amorphous HfO2 with 6.7 OH per nm², reaction acetone → acetone* (bound by its C and its O), 1.19 nm² cell, gas at 10 Pa
functional: transition-state theory on rev-vdW-DF2//r²SCAN+rVV10
remark: this method missed its lab check on sticking probabilities; one patch of a glass that a learned potential made; with estimated vibrations
log10 of the rate constant of the reaction from the adsorbed state in s⁻¹ (250 °C): 6.5

W (110), bare, bis(acetylacetonato)dioxomolybdenum adsorbed on a full inhibitor layer of aniline (bound by aniline → C6H6N* + ½ H2; 2.7 per nm²), less one molecule per cell,, 1.48 nm² supercell
functional: transition-state theory on r²SCAN+rVV10
remark: not checked against measurements; with estimated vibrations
Arrhenius activation energy of molecular desorption (250 °C): 5.08 eV
log10 of the prefactor of molecular desorption in s⁻¹ (250 °C): 22.9
log10 of the rate constant of molecular desorption in s⁻¹ (150 °C): -37.6
log10 of the rate constant of molecular desorption in s⁻¹ (250 °C): -26.0
log10 of the rate constant of molecular desorption in s⁻¹ (350 °C): -18.2

TiN (100), bare, reaction [C6H5N]H* + LaCp3 → [C6H5N]La(C5H5)2* + CpH (LaCp3 = tris(cyclopentadienyl)lanthanum) at a full inhibitor layer of aniline (bound by aniline → C6H6N* + ½ H2; 4.5 per nm²), less one molecule per cell,, 1.78 nm² periodic slab, gas held at 10 Pa
functional: transition-state theory on optB88-vdW//r²SCAN+rVV10
remark: not checked against measurements; from a constrained structure, not a true saddle; with estimated vibrations
log10 of the rate constant of the reaction from the adsorbed state in s⁻¹ (250 °C): -15.0

Ru (0001), bare, reaction HfCp2Me2 → C12H15Hf* + H* (by C-H scission; HfCp2Me2 = bis(cyclopentadienyl)dimethylhafnium) at a full inhibitor layer of butanethiol (bound by BuSH → C4H9S* + ½ H2; 5.7 per nm²), less one molecule per cell,, 1.57 nm² supercell
functional: r²SCAN+rVV10
remark: not checked against measurements; an unconfirmed saddle; the inhibitors move aside, over an unknown barrier
transition-state energy (relative to the separated reactants): 1.12 eV
activation barrier (from the adsorbed state): 1.77 eV
shift of the transition-state energy by the inhibitor (inhibited less uninhibited surface, each at its best site): 2.50 eV

methylated amorphous SiO2 (a model of SiOCH), with 2.8 Si-CH3 and 1.4 OH per nm², tricarbonyl(trimethylenemethane)ruthenium adsorbed on a full inhibitor layer of 1,3-diisopropylimidazol-2-ylidene (bound by IiPr + H* → C9H17N2*; 0.7 per nm²), 1.45 nm² cell, gas at 10 Pa
functional: transition-state theory on r²SCAN+rVV10
remark: not checked against measurements; one patch of a glass that a learned potential made; the slab may have a lower form; with estimated vibrations
log10 of the equilibrium fractional coverage by the intact molecule, ignoring reactions (250 °C): -9.1